DFT results

HSE06 gives the scandium-carbon pair (Sc(Hf)–C(O)) in baddeleyite-type HfO2 (charge +2, spin 1/2, on the O site with 3 Hf at a mean 2.08 Å, about C1 symmetry, nucleus: Sc with 6 O at 2.04 to 2.24 Å and 1 C at 2.65 Å, part of the defect, 2.65 Å from the atom with the most spin) (remark: transition-metal guests' couplings missed their lab check) a principal ⁴⁵Sc hyperfine value (smallest in size) of -2.68 MHz, a principal ⁴⁵Sc hyperfine value (middle in size) of -3.18 MHz, a principal ⁴⁵Sc hyperfine value (largest in size) of -4.89 MHz and a core-polarization part of the isotropic ⁴⁵Sc hyperfine coupling of -0.32 MHz.
r2SCAN predicts that N on O's site next to Y on La's site in hexagonal La2O3 (space group P-3m1) (charge -1, on the O site with 6 La at 2.73 Å, atom: Y with 6 O at 2.24 to 2.83 Å and 1 N at 2.60 Å, part of the defect) has a Bader charge of Y (ground state) of 2.15 e.
PBEsol gives the solute element Pt at the (100)-oriented free surface of Cu (space group Fm-3m) (substitutional Pt on a top-layer Cu site at the step foot of unreconstructed vicinal (9 -1 1), 11.4 Å wide terraces, one Pt every 7.6 Å along the [011] step direction) (remark: converged only to about 0.04 eV) a change in the work function from the clean surface's of 0.08 eV.
DD-PBE0 on HSE06 geometries predicts that the scandium-cadmium pair (Sc(Ga)–Cd(Ga)) in wurtzite GaN (charge 0, spin 1/2, about Cs symmetry, nucleus: Ga with 4 N at 1.93 to 1.95 Å, 1.95 Å from the atom with the most spin, mean of 2 alike) (remark: the isotropic part lacks core polarization) has an isotropic ⁶⁹Ga hyperfine coupling a of -78.4 MHz and an axial ⁶⁹Ga hyperfine coupling b (A∥ = a + 2b) of 1.43 MHz.